{"compound": "a-In-Ga-O (cation ratio In:Ga = 2:1)", "system": "48 In atoms, quenched sample no. 6, free of defects", "method": "r2SCAN", "remark": "such values missed their lab check, which had only other elements; a learned potential made the glass", "mean absolute ¹¹⁵In quadrupolar coupling constant C_Q over all sites [MHz]": 205, "average absolute ¹¹⁵In NQCC (C_Q) across the 20 sites bonded to 5 O atoms [MHz]": 206, "average absolute ¹¹⁵In NQCC (C_Q) across the 26 sites bonded to 6 O atoms [MHz]": 206}
{"compound": "amorphous In-Ga oxide (In:Ga = 1:2)", "system": "24 In atoms, defect-free, quenched sample 6", "method": "r2SCAN", "remark": "such values missed their lab check, which had only other elements; a learned potential made the glass", "mean absolute ¹¹⁵In quadrupolar coupling constant C_Q over all sites [MHz]": 211, "average absolute ¹¹⁵In NQCC (C_Q) across the 9 sites bonded to 5 O atoms [MHz]": 255, "average absolute ¹¹⁵In NQCC (C_Q) across the 14 sites bonded to 6 O atoms [MHz]": 193}